Calculated properties

compound & method & remark & upper bound on the rate constant as log10(k/s⁻¹), 300 °C, 100 Pa N2 \\
\hline
gas-phase reaction NbCp(CO)4 → NbCp(CO)3 + CO & a collision-limit estimate on ωB97M(2)//PBE0-D3(BJ) with Lindemann falloff & not checked against measurements; a ground state's spin is unsure; the products need a change of spin & 1.6 \\
gas-phase reaction Ni(CH2CHCH2)Cp → NiHCp + CH2CCH2 & transition-state theory on ωB97M(2)//PBE0-D3(BJ) with Lindemann falloff & the same calculation in ωB97M-V missed its lab check on main-group rates; the saddle lies below the separated products; far from the other functionals; a bond opens before this saddle, over an unknown barrier; the products need a change of spin & -14.9 \\
gas-phase reaction Zn(C2H5)2 → Zn(C2H5) + C2H5 & a collision-limit estimate on ωB97M(2)//PBE0-D3(BJ) with Lindemann falloff & not checked against measurements & -6.3 \\
gas-phase reaction Co(CO)3(NO) → Co(CO)3 + NO & a collision-limit estimate on CCSD(T)//PBE0-D3(BJ) with Lindemann falloff & not checked against measurements; a large T1 diagnostic; the program warned about an electronic state & -3.6 \\
the gas-phase reaction HfCpCl3 → HfCpCl2 + Cl & a collision-limit estimate on CCSD(T)//PBE0-D3(BJ) with Lindemann falloff & not checked against measurements & -27.7 \\